Simulation summary

GeO2 (space group Ibam), face: (1 1 0)
functional: r²SCAN, with faces that a learned potential relaxed and DFT didn't
formation energy of a 5 nm nanoparticle from MLIP-relaxed slabs (no DFT relaxation): -1.554 eV/atom

Mg-Cu compound Mg₂Cu (space group Fddd)
functional: DFT-r2SCAN
density: 3.50 g/cm^3
E_compound − E_competing phases: -32 meV per atom
E_coh per atom: 2.53 eV/atom
density of states at the Fermi level: 0.28 per eV per atom

gold indium aluminum oxide Au₂InAlO₄ (space group P-3m1)
functional: DFT-r2SCAN
density: 9.68 g/cm^3
E_compound − E_competing phases: 122 meV per atom
E_coh per atom: 4.55 eV/atom

Hg₄Se₃S (space group P-4m2)
functional: DFT-r2SCAN
bulk elastic modulus: 49 GPa